Ni7Mg24CuO32 (space group P4/mmm, tetragonal)
functional: r²SCAN+U
largest atomic magnetic moment: 1.64 Bohr magnetons
magnetisation μ0M: 0.02 T
energy advantage of parallel spin alignment over the best alternative arrangement: -140 meV per magnetic atom

ZnFe3C (space group R-3m, rhombohedral)
functional: r²SCAN
B0: 161 GPa

CrScO3 (space group Pnma, orthorhombic), neutral scandium vacancy (V_{Sc})
functional: r²SCAN
change in net magnetic moment per vacancy: 1.32 Bohr magnetons

In8Se (space group I4/mmm), (110) surface
functional: r²SCAN
workfunction: 3.83 eV

(001) AuNi surface (space group P4/nmm, tetragonal)
functional: r²SCAN
workfunction: 4.94 eV

NbGa15Se40 (space group P1, triclinic)
functional: HISS
theoretical electronic band gap at the HISS level: 2.16 eV

MgCa3O4 (space group Cmmm, orthorhombic), manganese interstitial defect (Mn_{i})
functional: the study of a defect (r²SCAN, against HSE06's band edges)
defect formation energy (DFE) with EF at the center of the band gap, under defect-favoring growth conditions: 2.38 eV
midgap interstitial formation energy E_form relative to the elemental phase: 2.38 eV

Ta2Cd2O7 (space group Fd-3m, cubic), gallium interstitial defect (Ga_{i})
functional: a hydrogen-like model (on r²SCAN's band mass)
remark: a hydrogen-like estimate
donor energy level below the bottom of the conduction band: 0.00 eV